DFT results

| formula | symmetry | functional | result |
|---|---|---|---|
| HfRe2 | P63/mmc | r2SCAN | unscreened plasma energy of free electrons 4.23 eV; least unscreened plasma energy over polarisations 4.08 eV; plasmonic quality −ε1/ε2 at 633 nm 0.04; sunlight absorbed by an opaque piece 38 %; daylight through a 10 nm film 14 %; width of hyperbolic range 0.00 eV |
| KCeSiS4 | P21/m | r2SCAN+rVV10 | field gradient Vzz (K) 0.83 ×10²¹ V/m²; field gradient's asymmetry (K) 0.43; quadrupole coupling size (K) 1.21 MHz; highest NQR line (K) 0.623 MHz; field gradient Vzz (Si) -1.08 ×10²¹ V/m²; field gradient's asymmetry (Si) 0.54 |